| formula | symmetry | functional | mean Bader charge (Ba) [e] | mean Bader charge (Co) [e] | mean Bader charge (Pa) [e] | mean Bader charge (O) [e] |
|---|---|---|---|---|---|---|
| PaCoBa2O6 | #225 | r2SCAN+U | 1.57 | 1.53 | 2.81 | -1.25 |